Calculated properties

* BaPbTi2O6 [#25]: DFT (PBEsol) longest Pb bond length in the first coordination shell 2.805 Å
* PbS2O5 [#14], +3% biaxial strain in the (001) plane: DFT (PBEsol) longest Pb bond length in the first coordination shell 3.309 Å, strain along the (001) plane normal 0.223 %
* AuAgPb3 [#5], -4.5% uniaxial strain along [001]: r2SCAN meta-GGA longest Pb bond length in the first coordination shell 3.780 Å, average transverse strain 2.822 %
* PZT 50/50 [#25], +0.5% biaxial strain in the (010) plane: DFT (PBEsol) longest Pb bond length in the first coordination shell 2.905 Å, strain along the (010) plane normal -0.349 %
* ScPb2TaO6 [Pmm2], -2% biaxial strain in the (001) plane: DFT (PBEsol) longest Pb bond length in the first coordination shell 2.637 Å, strain along the (001) plane normal 1.757 %
* Pb4Ti2Sb2O13 [#44]: DFT (PBE) longest Pb bond length in the first coordination shell 2.948 Å
* PbSnSSe [Amm2]: r2SCAN meta-GGA longest Pb bond length in the first coordination shell 3.017 Å
* Cs2PbCdBr6 [Pmm2], -1.2% uniaxial strain along [010]: DFT-LDA longest Pb bond length in the first coordination shell 2.901 Å, average transverse strain 0.537 %